Calculated properties

At the DFT (PBEsol) level, Bi1 Cu2 In2 Sb1 (space group P-4m2, #115) shows an enthalpy of mixing ΔH_mix from the F-43m end members InCuSb and InCuBi of -0.684 meV atom⁻¹.